Bi2Sb6SeS5Te6 (space group Pm) by MACE-MPA-0+D3(BJ) (machine-learned potential) => incompressibility 36 GPa
InSb (space group P3m1), Vac(Sb)^0, supercell of 36 atoms by DFT-PBE => theoretical HOMO-LUMO energy gap ΔE_HL 0.000 eV
Ru5Rh2 (space group C2/m), (100) surface, 4.4 Å film by PET-OMat-S (machine-learned potential) => surface formation energy 2.58 J/m2
GaAlS3 (space group P-1), neutral S vacancy (next to 1 Al and 2 Ga), 30-atom cell, from the pure elements by PBE+D4 (remark: doubtful: it includes the strain energy of another functional's geometry) => energy of formation 2.28 eV
α-PbO2-type SnO2, Vac(O)^0, supercell of 48 atoms, under oxygen-rich conditions by DFT-PBEsol => energy of formation 3.87 eV
TaWMo2 (space group Cmm2), (010)-oriented surface, film thickness 11.4 Å by DFT-PBE => mean nearest-neighbor separation 2.718 angstrom, film thickness t from the outermost nuclear positions 9.215 angstrom, shortest interatomic contact 2.677 angstrom
TiPtNi2Si4 (space group Pm) by PW91 => density of states within about 0.4 eV of the Fermi energy 0.559 states/eV per atom
CrAu4 (space group I4/m), (110)-oriented surface, film thickness 13.8 Å by DFT-PBE => mean nearest-neighbor separation 2.838 angstrom, film thickness t from the outermost nuclear positions 12.66 angstrom, shortest interatomic contact 2.777 angstrom
Zn2NCl (space group P3m1), Vac(Zn)^0 (3-fold site), (0001) biaxial strain ε = +2% (indexed on the ordered crystal's axes), 36 atoms per cell, elemental reference states by DFT (LDA) (remark: doubtful: it includes the strain energy of another functional's geometry) => energy of formation 3.58 eV
Sr2ZnN2 (space group I4/mmm), Al(Zn), 1 of 5 replaced by DFT-PBEsol => unit-cell parameter a 3.820 angstrom, c-axis lattice parameter 12.73 angstrom, average bond length at the dopant site (2 nearest neighbors) 1.772 angstrom, lattice volume change on a per-atom basis 0.545 %
Sc2GaAlN4 (space group P4/mmm) by DFT-PBEsol => frequency of the lowest Γ-point optical mode (negative values denote imaginary frequencies) 118.0 cm^-1
Mo4STe7 (space group P3m1), Te(i)^0, supercell of 36 atoms by rev-vdW-DF2 (remark: doubtful) => total spin magnetic moment of the cell 0.108 μ_B, maximum local spin moment 0.039 μ_B